Calculations on the (010) face of IrLa2O6Zn (#14) (5.7 Å thick film) with DFT-r2SCAN yield an E_vac − E_VBM of 4.79 eV. With r²SCAN+rVV10, we obtain for the (110) face of O3SrTc (#12) (10.4 Å thick film) an E_vac − E_VBM of 3.79 eV.